DFT results

HSE06+D3(BJ) gives NbV2S6 [P-31m] (remark: doubtful: it includes the strain energy of another functional's geometry) a mixing enthalpy with respect to P-3m1 VS2 and P-3m1 NbS2 of 0.464 meV/atom.